Computed values

IrCo3Te8 (No. 12), ultrathin sheet, 1 ML
functional: r2SCAN+rVV10
remark: doubtful
work function: 5.2 eV

(100)-oriented Nb2Ti3C5 surface (No. 12), film 17.8 angstroms in thickness
functional: r2SCAN+SOC
work function: 3.9 eV

V2AlC, (11-20)-oriented film, roughly 7 angstroms thick, using the ordered phase's crystallographic axes, outermost aluminum atoms replaced by tin
functional: r2SCAN
work function: 3.9 eV

(100)-oriented Nb8Mn surface (No. 139), film 14.5 angstroms in thickness
functional: HSE06
work function: 3.7 eV